According to r²SCAN, Ag2AuGa8 (C2/m) has an ε2^inter(3 eV) of 12 and an ε2^inter(5 eV) of 3.3.